Compound & Symmetry & Case & Functional & Energy of substitution [eV] \\
\hline
Zr5Rh2Pt & Fmmm & Ag substituting for Rh, 1 in 8 & DFT (PBEsol) & 1.68 \\